Computed values

ordered Cs0.5Rb0.5H2N (Pm, no. 6), on the lattice of CsKH4N2 by PBEsol => calculated VBM–CBM gap 1.96 eV
BiFeB2O6 (R-3, no. 148) by PBEsol (remark: not the ground state) => atomic volume 10.8 Å³/atom